Crystal	Symmetry	System	Theory	Remark	Result
SnZnSSe	R3m, #160	-	DFT-r2SCAN	doubtful: it includes the strain energy of another functional's geometry	ΔE_f -0.50 eV per atom
C17H13F3O5S	P-1, #2	at a pressure of 0.5 GPa	r²SCAN+D3(BJ)	-	calculated band gap 1.74 eV
Be2NiPdO6	R3	-	PET-OMat-S (machine-learned potential)	-	mean atomic volume 9.1 Å³/atom
Rb2TlLuCl6	P4/mmm, #123	-	DFT-r2SCAN	-	hole effective mass m_h* harmonically averaged over directions 0.260 m0
AgPd2Zn	P4/mmm	started as Cmmm	rMS-RPBEl	-	calculated band gap 0.00 eV
CsNa2As	R-3m	-	MACE-MPA-0 (machine-learned potential)	-	bulk modulus B 11 GPa
CoGe2	Cmce, #64	-	DFT-r2SCAN	-	density of states within about 0.4 eV of the Fermi energy 0.392 states/eV per atom
Cr3Rh4	I4/mmm, #139	+3% (001) biaxial strain	DFT-r2SCAN	-	calculated band gap 0.00 eV
CrFe5Pd	R3m, #160	-	SevenNet-l3i5 (machine-learned potential)	-	mean atomic volume 12.0 Å³/atom
ScIr2Cd	Fm-3m, #225	lattice fixed to that of ScIr2In	r²SCAN+SOC	-	density of states within about 0.2 eV of the Fermi energy 0.492 states/eV per atom
PtPd2Zn6	C2/m, #12	-2.25% (001) biaxial strain	HISS	-	mean atomic volume 14.0 Å³/atom
Sn3Si2	R-3m	at 2 GPa	DFT-PBEsol	-	mean atomic volume 27.5 Å³/atom
Ni6CuAgAl4	I4/mmm, #139	-	BEEF-vdW	-	ΔE_f -0.42 eV per atom
Ni3P2	P-4m2, #115	lattice fixed to that of Rh3P2	r²SCAN+rVV10	-	calculated band gap 0.00 eV
MnP-type PdGe	-	-	PET-OMAD-S (machine-learned potential)	-	bulk modulus B 135 GPa
Sc2S3	Fddd	at 1 GPa	DFT-HSE06	-	mean atomic volume 21.0 Å³/atom
NiCo	Pm-3m, #221	-	PET-OMat-S (machine-learned potential)	-	mean atomic volume 10.9 Å³/atom
BaPd2Ga	Pmmn, #59	-	DFT-r2SCAN	-	density of states within about 0.2 eV of the Fermi energy 0.343 states/eV per atom
Ag2AlGaSTe3	P1	-	DFT-HSE06	-	electron band mass 0.15 m0
CdPt4Zn3	I4/mmm	-	DFT-r2SCAN	-	density of states within about 0.2 eV of the Fermi energy 0.218 states/eV per atom
Co2Al3	I4/mmm, #139	-	DFT-PBEsol	-	density of states within about 0.2 eV of the Fermi energy 0.450 states/eV per atom; spin polarization near E_F 2.93 %; maximum site-projected spin moment 0.547 Bohr magnetons
Mn3Si	Fm-3m, #225	-	DFT-r2SCAN	-	magnetization M 1.77 μB per atom
Fe4IrMnSi2	P-4m2, #115	-	PET-OMat-S (machine-learned potential)	-	frequency of the lowest Γ-point optical mode (negative values denote imaginary frequencies) 115.1 1/cm
ZrTiS4	P2/m	+1.5% biaxial strain in the (100) plane	optB88-vdW	-	mean atomic volume 21.8 Å³/atom
HfZr2S5Te	P1	-	LC-ωPBE	-	calculated band gap 5.90 eV
Cs2CrClBr5	I4mm, #107	antiferromagnetic order between adjacent (101) planes	DFT-PBEsol	-	magnetization M 0.00 μB per atom
RuB	P-6m2	at 1.5 GPa	DFT-PBEsol	-	density of states within about 0.2 eV of the Fermi energy 0.267 states/eV per atom; average band velocity magnitude at E_F 6.760 10⁵ m/s
NiCu	Pm-3m, #221	-	HSEsol	-	density of states within about 0.2 eV of the Fermi energy 0.496 states/eV per atom; spin polarization near E_F -52.32 %; maximum site-projected spin moment 0.723 Bohr magnetons
NaAg2GeSi	I4mm, #107	lattice fixed to that of SrAg2GeSi	PBEsol+SOC	-	density of states within about 0.2 eV of the Fermi energy 0.440 states/eV per atom
LiAlO2	P63/mmc, #194	-	DFT-PBEsol	-	electron band mass 0.46 m0
HfTiNi	Pnma, #62	-	DFT-HSE06	-	mean atomic volume 16.5 Å³/atom
Fe2CoPt3	Cmmm	at 5 GPa	DFT-r2SCAN	-	longest Pt bond length in the first coordination shell 2.697 angstrom; volume change -2.117 %